Computed values

AM05 run on monoclinic ordered Ge0.25Si0.75O2 (space group C2), -2.4% axial strain in the [010] direction finished: computed electronic band gap = 4.53 eV